Crystal & Space group & Case & Method & Remark & Result \\
\hline
HfO4Si & #65 & under biaxial strain of +2.4% in the (010) plane, other dimensions fixed & DFT-r2SCAN & doubtful: two programs disagree under PBEsol & E_strained − E_unstrained 27.39 meV per atom \\
F6HgRb2Ru & #225 & - & DFT-HSE06 & - & calculated band gap 0.92 eV \\
AsFSe & #186 & - & WC & without LO-TO splitting & ω_max(Γ) 325 cm⁻¹ \\
RbVBr6 & F-43m & +3% uniaxial strain along [001] & DFT-HSE06 & - & calculated minimum direct band gap 1.301 eV \\
Cs3GaO6Tl2 & #12 & - & DFT-HSE06 & - & unit-cell parameter a 5.918 angstrom; b-axis lattice constant 10.27 angstrom; lattice parameter c 6.945 angstrom; density ρ 7.981 g/cc; average nearest-neighbor distance 2.348 angstrom; angle β between the conventional lattice vectors a and c 106.4 ° \\
BiCd2Cs2P & #99 & - & DFT-r2SCAN & - & formation enthalpy -0.41 eV/atom \\
CuO2Sn & #12 & - & MACE-MPA-0+D3(BJ) (machine-learned potential) & - & volume 17.5 Å³/atom \\
Ge2HfO8Zr & #6 & - & SevenNet-l3i5 (machine-learned potential) & - & bulk modulus K 88 GPa \\
Cu5Co6Ga & Cmmm & - & DFT-PBEsol & - & density ρ 9.268 g/cc; average nearest-neighbor distance 2.451 angstrom; unit-cell parameter a 3.486 angstrom; b-axis lattice constant 10.39 angstrom; lattice parameter c 7.328 angstrom; average distance from the Cu site to its 8 nearest neighbors 2.485 angstrom \\
As8Te3 & #166 & at 1 GPa & r2SCAN+D3(BJ) & - & ΔV/V0 -2.529 % \\
Al2CoCuNi & #156 & at 3 GPa & DFT (LDA) & - & density of states within about 0.2 eV of the Fermi energy 0.549 states/eV per atom \\
Pt3Ir2Co5 & P3m1 & +2.25% biaxial strain in the (0001) plane & DFT-r2SCAN & - & density of states within about 0.2 eV of the Fermi energy 0.956 states/eV per atom; spin polarisation of the electronic states near the Fermi level -36.73 %; largest atomic spin magnetic moment 2.078 μB; average in-plane stress (tensile positive) 8.782 GPa \\
CrTa11 & #65 & biaxial ε∥ = +0.8%, (001) plane & DFT-PBEsol & - & volume 17.3 Å³/atom \\
Hf3S3Se2Te & #156 & - & r2SCAN+D3(BJ) & - & formation enthalpy -1.61 eV/atom \\
Mo3Nb2 & #12 & - & DFT (LDA) & - & calculated band gap 0.00 eV \\
AsCsK2O4 & #121 & -0.5% strain applied along the [110] axis & DFT-PBEsol & doubtful & hole effective mass mh* harmonically averaged over directions 3.335 m_0 \\